First-principles data

Within DFT-PBEsol, MgSnN₂ in P3m1 is found to have a Hill-averaged shear modulus G_H of 57.53 GPa, a modulus of elasticity (Hill average) of 149.2 GPa, a C11 of 217.4 GPa, a C12 of 93.45 GPa, a C13 of 71.25 GPa and a C33 of 200.1 GPa.